Simulation summary

* gas-phase reaction Ge(NEt2)4 + NH3 → Ge(NH2)(NEt2)3 + HNEt2: transition-state theory on r2SCAN-D4//PBE0-D3(BJ) (remark: not checked against measurements; the barrier from the reactants' complex may be much higher) log10 of the rate per molecule in s⁻¹ under 100 Pa of the co-reactant (200 °C) -12.9, log10 of the rate per molecule in s⁻¹ under 100 Pa of the co-reactant (300 °C) -10.4, log10 of the rate per molecule in s⁻¹ under 100 Pa of the co-reactant (400 °C) -8.5
* reactant complex of the gas-phase oxidative addition RhCp + SiH2Cl2 → Rh(SiH2Cl)CpCl, triplet: r2SCAN-D4//ωB97X-D3(BJ) (remark: not checked against measurements) enthalpy at 298 K relative to the separated reactants -172.9 kJ/mol
* zinc telluride (F-43m, No. 216), Shockley partial of 30° character, Burgers vector 1/6⟨112⟩, line along ⟨110⟩, glide plane (111), lowest core structure found, dipole array with cores 21 Å apart: r²SCAN (remark: not checked against measurements) smallest bond angle (at the Te core) 84 degrees, largest bond angle (at the Te core) 134 degrees, lowest change in an atom's Voronoi volume from the bulk (at the Te core) -2.6 %, highest change in an atom's Voronoi volume from the bulk (at the Te core) 9.6 %
* gaseous WHBr4: PBE0-D3(BJ) W-H distance (centre to ligand) 1.671 Å, shortest W-Br distance (centre to ligand) 2.372 Å, longest W-Br distance (centre to ligand) 2.419 Å, intrinsic atomic orbital charge on the central W 0.96 e, Bader charge on the central W 1.86 e